r2SCAN meta-GGA gives WNiIr (space group Imm2) a wavelength of the dip in R(λ) of 420 nm and a reflectance R(λ_dip) of 57 %. r²SCAN+rVV10 predicts that Sr2MgAg3Bi4 (space group P-4m2) has a real part ε_1 of the complex permittivity for 633 nm light of 11 and an imaginary dielectric function ε_2(633 nm) of 16.